compound	system	method	remark	log10 of the uptake rate on Mo(110) over that on SiO2 (250 °C)	log10 of the uptake rate on Mo(110) over that on SiO2 (400 °C)	log10 of the uptake rate on Mo(110) over that on SiO2 (550 °C)
bare Mo(110) surface relative to amorphous SiO2 with 4.1 OH nm⁻²	initial uptake of MoCl5 after the inhibitor p-toluidine (100 Pa; a full layer wherever it stays), precursor partial pressure 10 Pa	transition-state theory on r2SCAN+rVV10 (no better than guessing on published processes)	this method missed its lab check on sticking probabilities; first steps on ideal surfaces, not a film's selectivity; one patch of a glass that a learned potential made; the slab has a lower form; this approach missed its lab check on selectivity; uptake on Mo(110) may be too high; uptake on SiO2 may be too low	1.0	1.8	2.2